| formula | symmetry | case | method | remark | result |
|---|---|---|---|---|---|
| ordered ZnS0.4Se0.6 | Cm | phosphorus substitutional on selenium (P_Se) (site 2 of 3), 1/9 substitution | DFT (LDA) | doubtful: it includes the strain energy of another functional's geometry | substitution energy E_sub 1.73 eV |
| Zn2SrF6 | P-31m | - | CAM-B3LYP | - | mean atomic volume 14.3 A^3/atom |
| MgSiPAs | I212121 | - | MGGAC | - | m_e* 0.35 m_e |
| TaRb2Cl6 | Fm-3m | - | TASK | - | electronic DOS in a window of about ±0.2 eV centered on the Fermi energy 1.223 states/eV per atom |
| InCa4Sb | P4/mmm | - | sX-LDA | - | electronic DOS in a window of about ±0.4 eV centered on the Fermi energy 0.334 states/eV per atom |
| Ag5Pd3 | Cmmm | - | DFT-HSE06 | - | electronic DOS in a window of about ±0.4 eV centered on the Fermi energy 0.243 states/eV per atom |
| Zr3S | I-4 | - | PET-OMat-S (machine-learned potential) | - | heat of formation -0.78 eV atom⁻¹ |
| ZnAgSr2(010) slab | Amm2 | film thickness 9.1 Å | PET-OMAD-S (machine-learned potential) | - | surface formation energy 0.49 J/m2 |
| Np2KSe6 | Immm | - | DFT-HSE06 | - | maximum spin magnetic moment on a single atom 2.992 μ_B |
| MnNaCs2H6(11-20) slab | P-3m1 | film thickness 9.3 Å | MS0 | - | valence band maximum below the vacuum level 2.32 eV |
| ZnMgSi2O6 | C2/c | - | DFT-HSE06 | - | heat of formation -2.65 eV atom⁻¹ |
| Pt8Y3Ca | P3m1 | iridium substitutional on platinum (Ir_Pt) (site 2 of 4), 1/24 substitution | r²SCAN+rVV10 | - | electronic DOS in a window of about ±0.4 eV centered on the Fermi energy 0.594 states/eV per atom |